Task: estimate the DFT (PBEsol) result for Au3Ga (Immm).
Answer: mean density of states in a window of roughly ±0.2 eV centred on E_F 0.232 states/eV per atom and Fermi velocity averaged over the Fermi surface 8.616 10⁵ m/s

Task: estimate the DFT (LDA) result for PtTa2Si2 (Immm, no. 71).
Answer: mean density of states in a window of roughly ±0.2 eV centred on E_F 0.312 states/eV per atom

Q: What does hybrid DFT (HSE06) give for Ti4InGaC2 (R-3m)?
A: The mean density of states in a window of roughly ±0.2 eV centred on E_F is 0.242 states/eV per atom.

Task: estimate the r²SCAN-L result for In4PSb3 (R3m, no. 160).
Answer: mean density of states in a window of roughly ±0.2 eV centred on E_F 0.043 states/eV per atom

Q: What does v2-sregTM give for FeZr2As2 (P63/mmc, no. 194)?
A: The mean density of states in a window of roughly ±0.2 eV centred on E_F is 0.485 states/eV per atom.

Task: estimate the WC result for MoFePb2O6 (I4/m, no. 87).
Answer: mean density of states in a window of roughly ±0.2 eV centred on E_F 0.207 states/eV per atom, spin polarisation near the Fermi level -99.41 % and largest local spin magnetic moment μ_spin 3.716 μB

Q: What does rSCAN give for PdNi2Si2 (I4/mmm)?
A: The mean density of states in a window of roughly ±0.2 eV centred on E_F is 0.586 states/eV per atom.

Q: What does OFR2 give for PdIrFe4Ge2 (P-4m2, no. 115)?
A: The mean density of states in a window of roughly ±0.2 eV centred on E_F is 0.461 states/eV per atom, the spin polarisation near the Fermi level is -20.87 % and the largest local spin magnetic moment μ_spin is 2.727 μB.